1. a free-standing (011) film of 8 cation layers cut from polar orthorhombic (Pca21) ZrO2, polar axis c, with 3 × (O replaced by NH) on each face per 38 Å² cell: one-shot HSE06 on r²SCAN+rVV10 orbitals and geometries (remark: not checked against measurements; includes the effect of the field from its faces' net charge; it may have no barrier to the lower form; rough, as the bare film leaves this phase; only metastable) ΔE_rxn of the bare slab with NH3, evolving H2O, per O exchanged for NH (negative if exothermic) 1.261 eV
2. unsupported (001) nanosheet comprising 6 cationic layers of orthorhombic Pca21-Hf0.5Zr0.5O2, polar c axis, alternating Hf and Zr planes, 1×2 supercell, 2 OH⁻ adsorbed on the positive surface and 2 H⁺ on the negative surface per 53 Å² cell: HSE06 on r²SCAN+rVV10 geometries (remark: not checked against measurements; rough, as the bare film leaves this phase) H2O adsorption energy per pair of charges placed on the faces, relative to the clean slab (negative if exothermic) -0.976 eV